BEEF-vdW gives FeNi4Zn3 (P4/mmm) a DOS within ~0.2 eV of EF of 0.561 states/eV per atom, a spin polarization near the Fermi level of -38.31 % and a largest atomic spin magnetic moment of 2.786 μB.
vdW-DF2 predicts that FeNbF6 (Fm-3m) (spins alternating (001) planes) has a total magnetic moment per atom of 0.0 Bohr magnetons per atom.